formula, symmetry, system, functional, remark, result
"amorphous multicomponent oxide with In, Ga and Zn cations in a mole ratio of 1:3:2", -, "H atom (of a hydroxyl; nearest O at 0.966 and 2.24 Å; its O has Ga at 2.00 Å (which has 5 O), In at 2.38 Å (6 O)) at interstitial H (charge -1; as a hydroxyl; nearest metals Ga at 2.4 Å, Ga at 2.7 Å, Ga at 2.7 Å, In at 2.7 Å and In at 2.8 Å)", LAK on r2SCAN geometries, "such values missed their lab check, which had only other elements; a learned potential made the glass; metals trap two of the electrons, and in HSE06 such forms are almost never as stable as charge +1", quadrupole coupling C_Q of ²H 0.299 MHz; field-gradient asymmetry η 0.03
reaction Ni(dmap)2(g) + 3 SiH2Cl2(g) → NiSi2(s) + CH3N(CH3)CH2C(CH3)O(g) + CH3CHCH2(g) + CH3NCH2(g) + SiCl2(g) + H2(g) + 4 HCl(g) + H2O(g), -, dmap: 1-dimethylamino-2-propoxide, optB88-vdW//rev-vdW-DF2, "this method missed its lab check, putting depositions too far uphill", electronic reaction energy 5.20 eV; reaction free energy with each gas at 1 bar (200 °C) 0.14 eV; reaction free energy with each gas at 1 bar (300 °C) -0.81 eV; reaction free energy with each gas at 1 bar (400 °C) -1.77 eV
the reaction Al(CH3)3* → Al(CH3)2* + CH3* on Al/Co-terminated CoAl(110) precovered with 3.3 CH2CHCH2 per nm², -, 0.91 nm² cell, optB88-vdW//rev-vdW-DF2, "the same calculation in rev-vdW-DF2 missed its lab check on clean surfaces' barriers; only an estimate, as no saddle converged; DFT didn't follow the whole path", activation barrier from the adsorbed reactant 0.52 eV; reverse activation barrier from the separately adsorbed products 1.45 eV; energy of the transition state relative to the gas-phase reactant -0.38 eV
reaction Cu(hfac)(vtms)* → Cu(hfac)* + vtms* on Al-terminated θ-CuAl2(001) precovered with 1.6 CH3CH(CH2)CH3 per nm², -, "1.83 nm² cell, hfac: hexafluoroacetylacetonate, vtms: vinyltrimethylsilane, SiC5H12", rev-vdW-DF2, "the layer has a lower arrangement that the search missed; the barrier may be too high, as the path starts above the reactants' lowest state; the saddle has no imaginary mode on a rigid slab; the layer rearranges into a lower form than its reference", Cu-C distance in the transition state (breaking bond) 4.02 Å; net Bader charge on the adsorbate in the transition state -3.25 e; zero-point correction to the forward barrier -0.04 eV
TaN, "P6̄m2, no. 187", "cleavage through a sheet of Si on Ta sites in the (10-10) plane, WC-type, 1/4 Si per primitive surface cell (2.95 per nm²), neutral, cleavage plane between layers spaced 1.70 Å, one side N-terminated, the other Ta-terminated", PBEsol on rescaled r2SCAN geometries, "not checked against measurements; may be of another magnetic state; the clean faces are a reconstruction, which may need heat to form", "change in the relaxed work of separation per Si atom (its segregation energy from the crystal to the new surface, negative if it embrittles) -0.84 eV; relative change in the relaxed work of separation (from the pure crystal's) -9.5 %; relaxed work of separation (both faces together) 3.80 J/m²"
otherwise hydrogen-covered silicon (001)-(2×1) surface with SB steps in the rebonded configuration, -, "reaction SiH3CH3(g) → SiH3* + CH3* (dissociative adsorption) at the two atoms of the upper terrace's last dimer (bare Si and bare Si), 4.73 nm² slab cell", HSE06-D3(BJ)//r2SCAN+rVV10, not checked against measurements; a bare dimer is flat rather than buckled in some state, adsorption energy before reaction (negative if bound) -0.44 eV; reaction energy (from the separated reactants to the product) -2.40 eV
Si vacancy with added 2 H near the interface of HfO₂ on Si(001), -, "depth 3.1 Å in the Si, upper (001) face against HfO₂, interface 1", HISS, one site in one model; includes a wider rearrangement of the stack; its rebonding leaves an atom further out short of a bond; not checked against measurements, passivation reaction energy (negative if exothermic) exchanging atoms with H2 molecules (Fermi level at mid-gap of Si) -0.88 eV
ZrHfO₄, "Pc, no. 7", "(La_Hf–La_Zr) defect complex, polar orthorhombic phase, alternating Hf/Zr (001) layers, charge state -1, S = 1/2, approximately C1 symmetry", hybrid DFT (HSE06), this charge is never the stable one; the defect's images may have set the spin's place, net spin on all the Hf atoms -0.03 electrons; net spin on all the La atoms 0.01 electrons; net spin on all the O atoms 1.03 electrons; net spin on all the Zr atoms -0.01 electrons
the reaction CH3CH2OH* → CH3CH2O* + H* on Mo(110) precovered with 2.3 (Cp) per nm², -, 1.75 nm² cell, rev-vdW-DF2, -, O-H distance in the transition state (breaking bond) 1.17 Å; magnitude of the transition state's imaginary frequency (rigid slab) 962 cm-1; net Bader charge on the adsorbate in the transition state -0.37 e; zero-point correction to the forward barrier -0.16 eV
BN, F-43m, "Co on B's site, net spin 1 μB at charge +1 and 2 μB at charge 0", HISS, "from an extrapolated curve; such barriers missed their lab check, and real ones can be far lower", classical capture barrier from the configuration-coordinate curves (hole capture at charge 0) 0.21 eV
monoclinic ZrO2, P21/c, "Nb on Zr's site next to interstitial O, charge -2, spin 1/2, about C1 symmetry, nucleus: Nb with 8 O at 2.04 to 2.39 Å, part of the defect and with the most spin", PBEsol on HSE06 geometries, not checked against measurements, quadrupole coupling eQVzz/h of ⁹³Nb 68.6 MHz
Ni(CO)₂(ads) → Ni(CO)(ads) + CO(ads) on Ni₂Al₃(101̄1) with Al termination, -, -, harmonic transition-state theory on rev-vdW-DF2, this method missed its lab check on barriers, "log10 of the forward rate constant in s⁻¹ (200 °C) 4.0; log10 of the forward rate constant in s⁻¹ (300 °C) 5.5; log10 of the forward rate constant in s⁻¹ (400 °C) 6.6; log10 of the backward rate constant in s⁻¹ (300 °C, per site at unit coverages) 8.6"
free-standing rutile (P42/mnm) SnO₂(110) slab with 4 cation layers, -, "2×1 slab, coverage of 4 HF per 43 Å² on each face", r2SCAN+rVV10, not checked against measurements, surface stress along the cell's 6.40 Å edge (positive if tensile) 0.17 N/m; surface stress perpendicular to the cell's 6.40 Å edge (positive if tensile) 0.36 N/m; magnitude of the shear surface stress along the cell's 6.40 Å edge 0.00 N/m
hexagonal GeO₂, -, "(Hf_Ge–P_Ge) defect complex, net charge +1 e", DFT (r2SCAN), such values missed their lab check, initial-state Ge 2p binding-energy shift from the perfect crystal (one atom 4.6 Å from the defect's centre) 0.92 eV; initial-state O 1s binding-energy shift from the perfect crystal (one atom 4.6 Å from the defect's centre) 0.63 eV
CH₃OH(ads) → CH₂OH(ads) + H(ads) on acetylacetonate-covered Rh(111) (1.9 ligands/nm²), -, "1.57 nm² cell, acac: acetylacetonate", r2SCAN+rVV10//rev-vdW-DF2, "the same calculation in rev-vdW-DF2 missed its lab check on clean surfaces' barriers; the barrier may be too high, as the path starts above the reactants' lowest state; any barrier to entering the layer is left out; the slab's lower magnetic state isn't used", energy of the transition state relative to the gas-phase reactant -0.30 eV
α-cristobalite SiO₂(101) with a surface Si-CH₃ density of 4.9 nm⁻², -, "etch step (*O)3Si(CH3) + HF(g) + H2O(g) → (*O)3SiF + CH4(g) + H2O(g) (HF replacing CH3, with H2O as the proton's relay), periodic slab with a lateral area of 1.63 nm²", transition-state theory on HSE06-D3(BJ)//r2SCAN+rVV10 with a CCSD(T) cluster correction, r2SCAN+rVV10 missed its lab check on barriers, "log10 of the rate constant of crossing the barrier in s⁻¹ (from the adsorbed state, 25 °C) -26.8; log10 of the rate constant of crossing the barrier in s⁻¹ (from the adsorbed state, 250 °C) -10.6; log10 of the rate constant of crossing the barrier in s⁻¹ (from the adsorbed state, 600 °C) -2.0"
beta-Si3N4, P63/m, "interstitial Ta, net spin 0 μB at charge -1 and 1 μB at charge -2, in a metastable form at charge -1", hybrid DFT (HSE06), one charge is never the lowest (negative U); a lower electronic state was found; the same atoms are lower as another defect; such values missed their lab check, "relaxation energy (charge -1, from the geometry of charge -2) 0.56 eV; Huang Rhys factor (charge -1, from the geometry of charge -2) 9.4; effective phonon energy (charge -1, along the -1/-2 configuration coordinate) 45 meV; relaxation energy (charge -2, from the geometry of charge -1) 0.55 eV; Huang Rhys factor (charge -2, from the geometry of charge -1) 9.0; effective phonon energy (charge -2, along the -1/-2 configuration coordinate) 47 meV"
SiO2 on Si(001) (model 2), -, O atom (bonded to 2 Si at 1.64 to 1.65 Å with an angle of 163°; 3.8 Å from the defect's centre; 2.4 Å into the amorphous SiO2 from the other interface) at interstitial H (charge +1; 5.4 Å into the amorphous SiO2 from the interface) in a stack, r2SCAN ΔSCF on HSE06 geometries, atoms' shifts narrowly missed their lab check; one small model of the interface, core-level O 1s binding-energy shift (relative to the mean line inside the amorphous SiO2 without the defect) 0.74 eV
monoclinic HfO₂, "P2₁/c, no. 14", "(S_O–V_O) defect complex, charge +1, spin 1/2, on the O site with 3 Hf at a mean 2.08 Å and the O site with 3 Hf at a mean 2.08 Å, about C1 symmetry, nucleus: O with 4 Hf at 2.10 to 2.29 Å, 2.15 Å from the atom with the most spin", r2SCAN on HSE06 geometries, -, quadrupole coupling eQVzz/h of ¹⁷O 0.81 MHz; net spin on the atom (in its Voronoi cell) 0.061 electrons
"clean Si(001)-2×1, strained by +1.5% in its plane", -, "reaction Pb (adatom) + Si (top layer) → Pb (top layer) + Si (adatom) (an adatom's exchange into the top layer), 2.44 nm² cell", transition-state theory on rev-vdW-DF2//r2SCAN+rVV10, not checked against measurements; a bare dimer is flat rather than buckled in some state; a structure isn't fully relaxed; its electronic state is in doubt; on this stretched face a flat dimer may be lower, log10 of the rate constant of crossing the barrier in s⁻¹ (400 °C) 1.1; log10 of the rate constant of crossing the barrier in s⁻¹ (600 °C) 3.9; log10 of the rate constant of crossing the barrier in s⁻¹ (800 °C) 5.7; log10 of the rate constant of crossing the barrier in s⁻¹ (1000 °C) 6.9
oxygen atom occupying an interstitial hole at the (101) twin grain boundary in MnP-type NiSi, -, solute concentration at the boundary of 1 atom/1.01 nm², DFT (r2SCAN), not checked against measurements; the fracture surfaces are metastable, "Rice-Wang change in the work of separation per solute atom (negative if embrittling) (solute at its most stable site on either fracture surface) -1.43 eV; change in the work of separation per area (solute at its most stable site on either fracture surface) -0.23 J/m²; free-surface segregation energy from its most stable form, which pushes one Ni off its site into an interstice, in bulk NiSi (negative if bound) (solute at its most stable site on either fracture surface) -3.36 eV"
(112̄0)-oriented α-AlF₃, -, "reaction Al(CO)2* + 3 F* → Al vacancy + AlF3(CO)2(g) at a top Al atom (originally bonded to 5 F), lateral cell area of 1.39 nm²", r2SCAN+rVV10, not checked against measurements; a state may be metastable, desorption energy of the etch product 3.95 eV
gas-phase reaction of Zr(N(CH₃)₂)4 with N₂H₄ to form Zr(N(CH₃)₂)3(NH₂NH) and HN(CH₃)₂, -, -, transition-state theory with Eckart tunneling on PBE0-D3(BJ)//ωB97X-D3(BJ), "the same calculation in ωB97M-V missed its lab check on rates; overstated, as the saddle lies below the reactants", "log10 of the rate constant in cm³ molecule⁻¹ s⁻¹ (100 °C, high-pressure limit) -13.9; log10 of the rate constant in cm³ molecule⁻¹ s⁻¹ (200 °C, high-pressure limit) -14.2; log10 of the rate constant in cm³ molecule⁻¹ s⁻¹ (300 °C, high-pressure limit) -14.3; log10 of the rate constant in cm³ molecule⁻¹ s⁻¹ (400 °C, high-pressure limit) -14.3"
gaseous InF3(NCMe), -, name: (acetonitrile)trifluoroindium, binary-encounter-Bethe (BEB) theory on G0W0 levels//ωB97X-D3(BJ), this method missed its lab check, peak total electron-impact ionization cross section 13.6 Å²
the product complex of the gas-phase ligand exchange AlHF2 + AlH3 → AlH2F + AlH2F, -, singlet, ωB97X-D3(BJ), -, Al-F distance (bond that the reaction breaks) 1.83 Å; Al-F Mayer bond order (bond that the reaction breaks) 0.57; Al-H distance (bond that the reaction breaks) 3.76 Å; Al-H Mayer bond order (bond that the reaction breaks) 0.00; Al-H distance (bond that the reaction forms) 1.57 Å; Al-H Mayer bond order (bond that the reaction forms) 0.96
amorphous In-Ga-Zn oxide (In:Ga:Zn = 1:4:1), -, "Ga atom (bonded to 4 O; 3.96 Å from the defect) at an O vacancy holding one H (charge +1; as H on metal; the missing O was bonded to 2 Ga and 1 Zn; nearest metals Ga at 1.7 Å, Ga at 2.2 Å, Zn at 2.7 Å, Ga at 2.9 Å and Ga at 3.5 Å)", DFT (r2SCAN), "such values missed their lab check; a learned potential made the glass; the sign means little, as η is near 1", quadrupole coupling C_Q of ⁷¹Ga -17.9 MHz; field-gradient asymmetry η 0.91
surface reaction SiH₂I₂* → SiHI₂* + H* on silicon-terminated NbSi₂(101̄2) precovered with 7.8 CH₃O/nm², -, simulation cell of 1.53 nm² in the surface plane, optB88-vdW//rev-vdW-DF2, "not checked against measurements; the surface itself rearranges; it may split as it lands; includes a transfer of charge that depends on the cell, and is probably overstated", reaction energy (each species adsorbed separately) 0.35 eV
adsorbate-free RuAl(110), -, "ordered monolayer of the thiol C11H22S (R-SH → RS* + ½ H2, R = undec-10-enyl), packing density 3.99 molecules/nm², 1 per supercell", optB88-vdW on rev-vdW-DF2 geometries, not checked against measurements; r2SCAN+rVV10's magnetism here may be an artefact, "reaction energy per molecule (from the uncoated surface and the gas, negative if favourable) -3.26 eV"
the reaction Ir(C2H4)* → Ir* + C2H4* on Al/Ir-terminated IrAl(110) precovered with 5.9 AlCl per nm², -, 1.02 nm² cell, r2SCAN+rVV10//rev-vdW-DF2, "the same calculation in rev-vdW-DF2 missed its lab check on clean surfaces' barriers; the layer rearranges into a higher form than its reference, and a lower one may exist; only an estimate, as no saddle converged", activation barrier from the adsorbed reactant 2.06 eV
SiH3Cl adsorbed on Si-terminated IrSi(011) (axes b < a < c) precovered with 4.4 PF3 per nm², -, simulation cell of 1.57 nm² in the surface plane, rev-vdW-DF2, -, Si-H bond length within the adsorbate 1.49 Å; Si-Cl bond length within the adsorbate 2.07 Å
amorphous InGaZnO₄ surface with OH at an areal density of 6.9 nm⁻², -, "O atom (in C6H15O3Ti; bonded to C and Ti, and to Ga of the surface) of the adsorbed product of the step O-Ti(OiPr)3* + H2O → O-Ti(OH)(OiPr)2* + iPrOH (earlier: Ti(OiPr)4 binds at O-H and loses OiPr as iPrOH), at a coverage of 0.86/nm²", HSE06 ΔSCF on r2SCAN+rVV10 geometries, "its lab check passed, but had no case like this; one small patch, and a learned potential made the glass; the surface is metastable, as it has a lower form; the product may have lower forms", "core-level O 1s binding energy (from the vacuum level of the adsorbate-free surface, calibrated to one measured line) 536.57 eV; core-level O 1s binding-energy shift (relative to the substrate's own line) 2.03 eV"
interstitial H in amorphous In2O3 (in cells of 150 atoms), -, "150-atom sample no. 4, Fermi level at the conduction band minimum, against ½H2", HSE06 (relaxed in HSE06), a learned potential made the glass; not checked against measurements, "formation energy at the most stable site (charge +1) -1.73 eV; formation energy at the most stable site (charge -1, counting only the hydride at -1) 1.33 eV"